amorphous mixed oxide of indium, gallium and zinc in the atomic proportions 1:2:1, O atom (neighbours Ga at 1.79 Å (which has 4 O), In at 2.03 Å (4 O), Zn at 2.12 Å (4 O); 2.84 Å from the defect) at interstitial H (charge -1; as H on metal; nearest metals Ga at 1.7 Å, In at 2.1 Å, Zn at 3.5 Å, Ga at 3.6 Å and Ga at 3.8 Å) | r²SCAN (remark: such values missed their lab check; a learned potential made the glass; usually not the lowest form at this charge; includes a lasting rearrangement of the glass) | nuclear quadrupole coupling constant C_Q of ¹⁷O 4.60 MHz | asymmetry η_Q of the quadrupole coupling tensor 0.83
MoSi2 [I4/mmm], P trapped at a vacancy of Mo, P next to 7 Si and 1 Mo | r²SCAN (remark: not checked against measurements) | ZPE-uncorrected E_bind(P_i–vacancy) with attraction taken as positive 3.82 eV | E_b of interstitial P to the vacancy (with ZPE, E_b > 0 for attraction) 3.85 eV
TS of the ligand exchange WO2Cl2(g) + BBr3(g) → WO2BrCl(g) + BBr2Cl(g), spin multiplicity 1, reaction step 2/2 | ωB97X-D3(BJ) | W-Cl internuclear distance for the bond broken in going from reactants to products 2.72 angstrom | Mayer bond order of the reaction's scissile W–Cl bond 0.33 | B-Br internuclear distance for the bond broken in going from reactants to products 2.36 angstrom | Mayer bond order of the reaction's scissile B–Br bond 0.52 | distance between the W and Br atoms that become bonded in the reaction 2.50 angstrom | Mayer bond order of the new W–Br bond made by the reaction 0.78
Co(Me-amd)2 adsorbed on Co/Si-terminated CoSi(100) precovered with 2.6 N(CH3)2 per nm², 1.56 nm² cell, Me-amd: N,N'-dimethylacetamidinate | rev-vdW-DF2 | smallest bond length between Co of the adsorbate and Si of the surface 2.21 angstrom | d_min(Co_ads-Co_surf) 2.54 angstrom | smallest bond length between N of the adsorbate and Co of the surface 1.96 angstrom | smallest bond length between N of the adsorbate and Si of the surface 1.88 angstrom | longest Co-N bond length in the adsorbate 2.25 angstrom | longest C-N bond length in the adsorbate 1.47 angstrom
hydroxylated wurtzite ZnO(0001), with 5.6 bridging OH per nm², Zn atom (in HOZn; bonded to O, and to 2 O of the surface) of the adsorbed product of the step O-ZnMe* + H2O → O-Zn(OH)* + CH4 (earlier: ZnMe2 binds at O-H and loses Me as CH4), coverage 0.92 per nm² | r2SCAN on r2SCAN+rVV10 geometries (remark: the slab has an unscreened polarization field; the product may have lower forms) | Zn Bader charge (ground state) 1.20 e | QTAIM charge of Zn in the presence of the core hole, including the hole's charge 1.76 e | Bader electrons gained by the adsorbate upon core-hole creation (overestimates the charge transfer) 0.38
Al2O3/GaN(0001), Ga atom (bonded to 1 O at 1.89 Å and 3 N at 1.94 to 1.96 Å; 2.6 Å from the defect's centre; 0.9 Å into the GaN from the interface at the Ga face (0001) of GaN) at interstitial H (charge -1; 2.7 Å into the GaN from the interface at the Ga face (0001) of GaN) in a stack | r2SCAN ΔSCF on HSE06 geometries (remark: atoms' shifts narrowly missed their lab check; one small model of the interface; the glass has partly ordered) | Ga 2p binding energy minus its average over interior sites of the GaN without the defect -0.15 eV
3-atom In nanocluster on a bare rutile TiO2(110) support, best structure from the search, no reaction with the substrate | GGA-PBEsol (remark: the same calculation in r2SCAN+rVV10 missed its lab check; the program warned about an electronic state; depends on the slab's thickness) | cluster binding energy per atom vs. separated adatoms on the surface (positive = bound) -0.28 eV | energy to remove one atom from the cluster as an isolated adatom -0.45 eV | binding energy per atom relative to free atoms (positive = bound) 2.40 eV
bare Mo(110), reaction B2H6 → H* + B2H5* (dissociative adsorption), 1.12 nm² cell | RPBE//r2SCAN+rVV10 (remark: not checked against measurements) | E_ads before reaction (negative = bound) -0.50 eV | E_rxn (product vs. separated reactants) -1.14 eV